| Crystal | Space group | Case | Theory | Remark | me* [m0] | experiment |
|---|---|---|---|---|---|---|
| monoclinic Cd2HfSnO6 | #14 | - | DFT (PBEsol) | - | 0.25 | - |
| cubic Sr4PoS3 | #221 | - | SG4 | - | 0.38 | - |
| orthorhombic Cs2PdTe2 | #71 | - | HISS | - | 0.60 | - |
| Cs3VO2S2 | Imm2 | - | HISS | - | 1.62 | - |
| monoclinic BaScAuTe3 | #11 | - | HSEsol | - | 0.41 | - |
| monoclinic W3Se4STe | #8 | - | GFN1-xTB (tight binding) | doubtful: it relaxed to a cell whose proportions differ from the given one's by over 8% | 0.49 | - |
| NiC4N2H8O4 | C2/m | - | r2SCAN meta-GGA | - | 1.70 | - |
| SrCaGe4O10 | P1 | - | TASK | - | 0.39 | - |
| trigonal CaMgTeSO8 | #156 | - | vdW-DF3-opt1 | - | 0.54 | - |
| rhombohedral Lu2CCl2 | #166 | 2D sheet, thickness 1 layer | DFT-LDA | - | 0.29 | - |
| AlGeTe3 | P-31m | - | HISS | - | 0.40 | - |
| monoclinic HfTeSe4 | #10 | 2D sheet, thickness 1 layer | vdW-DF2 | - | 0.16 | - |
| monoclinic LaScTa2O8 | #3 | - | r2SCAN meta-GGA | - | 2.37 | - |
| orthorhombic digallium pentatelluride (Ga2Te5) | #36 | 2D sheet, thickness 1 layer | rVV10 | - | 0.23 | - |
| monoclinic Pb4AsI5 | #12 | - | TASK | - | 0.24 | - |
| LaBiO3 | P21/c | - | TASK | - | 0.75 | - |
| CsRbScAgF6 | R3 | - | DFT-LDA | - | 0.52 | - |
| orthorhombic hafnium oxide (HfO2) | #60 | - | HSE06 hybrid DFT | - | 0.93 | - |
| triclinic RbTeS2 | #1 | - | MGGAC | - | 0.90 | - |
| CaCdV2O7 | C2 | - | DFT (PBEsol) | - | 1.94 | - |
| orthorhombic Sc2O2ClBr | #25 | - | rVV10 | doubtful | 1.75 | - |
| monoclinic Sn2Zr3Se8 | #12 | - | r2SCAN+SOC | - | 0.43 | - |
| rhombohedral BeCd2ZnS4 | #160 | - | DFT (PBEsol) | - | 0.18 | - |
| tetragonal Mg2AgAlS4 | #121 | - | PBEsol+D3(BJ) | - | 0.22 | - |
| orthorhombic silica (SiO2) | #72 | - | r2SCAN meta-GGA | - | 0.50 | SiO2 (amorphous): electron mass 0.5 m_e (film, tunnelling effective mass, thermally grown thin oxide, Fowler-Nordheim tunnelling) |
| monoclinic AgAlSSe | #9 | - | rMS-RPBEl | - | 0.19 | - |
| monoclinic W4MoS7Se3 | #8 | - | rVV10 | doubtful | 0.63 | - |
| BaSrLa2F10 | I4/mmm | - | DFT (PBEsol) | doubtful | 9.05 | - |
| monoclinic NaAgZnCdIn2S6 | #6 | - | r2SCAN meta-GGA | - | 0.19 | - |
| monoclinic Ga2SSeTe | #8 | - | r2SCAN meta-GGA | - | 0.22 | - |
| K2Pb2AsSb | P3m1 | - | rSCAN | - | 0.27 | - |
| Cd2Zn5HgS2Te6 | Amm2 | - | PBEsol+D3 | - | 0.07 | - |